Experimentally, CoFe (Pm-3m) has an ordered moment of 3 μB (CuZn type, for Fe, ordered state). Within PW91, B2 CoFe is found to have a DOS within ~0.2 eV of EF of 0.716 states/eV per atom, a mean carrier speed at the Fermi energy of 3.878 10⁵ m/s, a spin polarization around the Fermi energy of -55.81 % and a maximum atom-resolved spin moment of 2.781 μB.
tetragonal Hf1 N2 Zr1 (P4/mmm, tetragonal) was studied in rev-vdW-DF2, where its V/N equals 11.8 Å³ per atom.